Crystal & Space group & System & Method & Remark & WF [eV] \\
\hline
CoPt$_{2}$Ni & Pmm2, #25 & (110) face, slab thickness = 4.3 Å & HSEsol & - & 5.2 \\
Ca$_{5}$Ga & P4/mmm, #123 & (110) face, slab thickness = 5.3 Å & r2SCAN & - & 2.8 \\
Fe3Al4 & I4/mmm & (100) surface, 4.5 Å film & HSE06 & doubtful: the cells may be in different spin or electronic states, so their differences needn't come from the stated change & 4.0 \\
CaNi$_{4}$Sb$_{2}$ & I4/mcm, #140 & (100) face, slab thickness = 7.6 Å & r2SCAN+rVV10 & - & 4.5 \\
Ca2ScCu9 & C2/m & (100) surface, 8.2 Å film & PBEsol & - & 3.3 \\
BaYPt$_{2}$ & P4/mmm, #123 & (110) face, slab thickness = 10.1 Å & HSE12 & - & 2.4 \\
Ag2CrO2 & P-3m1 & (10-10) surface, 10.1 Å film & HSE06 & - & 4.8 \\
SrMgGe3 & Cmcm & (001) surface, 8.1 Å film & HSE06 & - & 4.0 \\
PtCu4Ga & P-3m1 & (10-10) surface, 10.8 Å film & AM05 & - & 4.6 \\
YWN$_{2}$ & Pnma, #62 & (001) face, slab thickness = 5.2 Å & PBEsol & - & 4.4 \\
ZrCuSn & P-6m2, #187 & (11-20) face, slab thickness = 8.8 Å & SCAN+rVV10 & - & 4.3 \\
NiAu$_{2}$Zn & - & (110)-cut slab, ≈8-Å-thick layer & HSE06 & - & 4.8 \\
Cr$_{2}$NbMoN$_{4}$ & P3m1, #156 & (11-20) face, slab thickness = 5.6 Å & PBEsol & doubtful & 4.1 \\
YCuBi2 & P4/nmm, #129 & (101) facet, 8.1 Å film & PBEsol & - & 4.1 \\
MgGa$_{2}$ & P6$_{3}$/mmc, #194 & (0001) face, slab thickness = 3.4 Å & PBEsol & - & 4.2 \\
VNiGe & Pnma & (001) surface, 3.5 Å film & HSE06 & - & 4.4 \\
NbWMo$_{3}$ & I4mm, #107 & (100) face, slab thickness = 6.3 Å & HSE06 & - & 3.9 \\
In3BiTe4 & I4/mmm & (100) surface, 6.2 Å film & LDA & doubtful & 4.6 \\
LaZnAs2 & P4/nmm & (100) surface, 4.1 Å film & PBEsol & - & 4.4 \\
ZnMoF$_{6}$ & - & Fe$_{Mo}$ center in a sheet, 1/4 substitution & PBEsol & - & 6.3 \\
ordered In$_{0.75}$Al$_{0.25}$P & R-3m, #166 & (11-20) face, slab thickness = 7.6 Å & r2SCAN+D4 & - & 5.1 \\
Ru$_{2}$Ni$_{3}$Cu$_{2}$ & R-3m, #166 & (11-20) face, slab thickness = 6.5 Å & r2SCAN & - & 4.5 \\
WMoRu6 & P-3m1 & (0001) surface, 8.6 Å film & r2SCAN+SOC & - & 4.7 \\
La$_{2}$SbSe & R-3m, #166 & (11-20) face, slab thickness = 4.4 Å & HSE06 & - & 2.8 \\
HfZr$_{3}$Sb$_{2}$P$_{2}$ & P3m1, #156 & (11-20) face, slab thickness = 9.5 Å & AM05 & - & 3.7 \\
Ti$_{2}$Nb$_{3}$Ru$_{5}$ & - & (100)-cut slab, film thickness ~13 Å, {211}-oriented with respect to the parent cubic axes, Al in place of the outermost Ru & HSE06 & - & 4.3 \\
V$_{4}$Rh$_{5}$ & - & (100)-cut slab, film thickness ~8 Å, {110}-oriented with respect to the parent cubic axes, Ru in place of the outermost Rh & r2SCAN & - & 3.9 \\
Ag$_{4}$Al$_{7}$ & C2/m, #12 & (001) face, slab thickness = 6.6 Å & PBEsol & - & 4.1 \\
ScAu2Al & Fm-3m & (110) surface, 9.2 Å film & MS-B86bl & - & 4.0 \\
AuCu$_{5}$ & Cmmm, #65 & (100) face, slab thickness = 7.3 Å & PBEsol & doubtful: the k-mesh, or the interpolation on it, may be too coarse & 4.8 \\
Ta7Rh6 & R-3m & (10-11) surface, 13.3 Å film & MVS & - & 4.2 \\
Sc$_{2}$Rh$_{6}$B & Fm-3m, #225 & (111) face, slab thickness = 4.6 Å & PBEsol & - & 4.7 \\